Computed values

| Formula | System | Method | Remark | Number of broken back bonds in the cell |
|---|---|---|---|---|
| Cl-terminated Ge(100)-(2×1) (one Cl on each dimer atom) after adsorption of 1.6 O per nm² | 1.28 nm² cell | r2SCAN+rVV10 | a rebuilt layer, which a real surface needn't reach | 2 |
| HBr-covered rutile TiO2(110) (5.2 HBr/nm², initially bare) | 1.15 nm² cell | r2SCAN+rVV10 | a rebuilt layer, which a real surface needn't reach; sensitive to the slab's thickness | 4 |